GLLB-SC predicts that BrNa (Fm-3m) (lattice parameters set to NaCl values) has a calculated electronic band gap of 8.31 eV. In the lab, unstrained BrNa (rock-salt, Fm-3m) shows a band gap of 7.5 eV (approximate).